The band of the antisymmetric C-H stretch of CH3 bonded to O (the lower in wavenumber of 2 such; one mode per cell) at the reacting site after the step O-H* + O-Hf(OMe)3* → (O)2Hf(OMe)2* + MeOH (earlier: Hf(OMe)4 monomer binds at O-H and loses OMe as MeOH) on a-SiO2 (4.1 OH/nm²) (1.5 nm² cell) was studied in rev-vdW-DF2 (remark: not checked against measurements; one small patch, and a learned potential made the glass; the product may have lower forms), where its integrated IR absorption intensity per cell, polarised along the surface normal equals 0.6 km/mol.